Simulation summary

formula  symmetry  case  method  remark  result  experimental value
monoclinic Zr₄CN₃  C2/m  (0 1 0) slab, thickness t = 6.5 Å  r2SCAN  -  electronic density of states near the Fermi level (within about 0.2 eV) 0.452 states/eV per atom  -
cubic Sr₆SnPbO₂  Fm3̄m  -  PBE+D3(BJ)  doubtful  G_Hill 38.72 GPa; Young's modulus (Voigt–Reuss–Hill average) 91.55 GPa; isotropic Poisson ratio (VRH) 0.182; speed of sound (longitudinal, polycrystalline) 4.281 km s⁻¹; polycrystalline shear wave velocity 2.669 km s⁻¹; elastic-constant Debye temperature TD 291.9 K  -
trigonal CoCuSn₂  P3̄m1  -  MACE-MPA-0 (machine-learned potential)  -  G_Hill 36.35 GPa; Young's modulus (Voigt–Reuss–Hill average) 96.67 GPa; C11 137.7 GPa; C12 81.94 GPa; C13 63.96 GPa; C33 156.1 GPa  -
spinel dimagnesium silicate  -  Ga substitutional on Si (GaSi), with 25% gallium  vdW-DF-C09  -  calculated max. energy gap near EF 4.380 eV; calculated energy of the lowest unoccupied state relative to the highest occupied state 0.000 eV  undoped Mg2SiO4 (forsterite, Pnma): band gap = 8.7 eV (300 K, normal-incidence specular reflectance)
WMo3Te2S6  Pm  -  rev-vdW-DF2  -  mean bond length at the Te site for 3-fold coordination 2.723 Å; mean bond length at the S site for 3-fold coordination 2.418 Å  -
tetragonal ThGeSe  I4/mmm  neutral Th vacancy defect (VTh), pure-element reservoirs, 30-atom supercell  SevenNet-l3i5 (machine-learned potential)  -  formation enthalpy 3.43 eV  -
hafnium(IV) selenide  -  sheet  PBE  -  electron affinity χ 4.94 eV  -
gallia  -  (100) film, approximately 12 Å thick  HSE06+D3(BJ)  -  calculated direct gap Eg,dir 4.051 eV  -
β-germanium(IV) nitride  -  (0001) slab, thickness t = 6.2 Å  PBEsol  -  electron affinity χ 5.03 eV  -
CuPt-ordered InGaSb2  R3m  (11-20) surface, 6.6 Å film  PBE+D3(BJ)  -  WF 4.58 eV  -
hexagonal Mn₃Pt  P6₃/mmc  (0001) slab, thickness t = 4.0 Å  revPBE  doubtful: it includes the strain energy of another functional's geometry  surface energy σ 2.52 J/m²  -
HfZrSe2Te2  Pm  sheet, 3 layers  PBE+D3(BJ)  doubtful  WF 4.91 eV  -
monoclinic Sb₂OTe₂  C2/m  sheet, 1-layer  PBEsol+D3(BJ)  -  electron affinity χ 3.54 eV  -
monoclinic Y₂AlSc₄N₇  C2/m  -  PBEsol  doubtful: it includes the strain energy of another functional's geometry  energy relative to the composition-weighted average of Y₃Sc₄N₇ and Al₃Sc₄N₇ in their C2/m forms 60.67 meV atom⁻¹  -
monoclinic In₃Se₂S  Cm  sheet, 1-layer  r2SCAN+D3(BJ)  doubtful  electron affinity χ 4.20 eV  -
tetragonal ordered In₀.₂₅Ga₀.₂₅Al₀.₅N  P4̄2m  Sn substitutional on In (SnIn), 1 out of 4  RPBE+D3  doubtful: it includes the strain energy of another functional's geometry  substitution energy 1.13 eV  -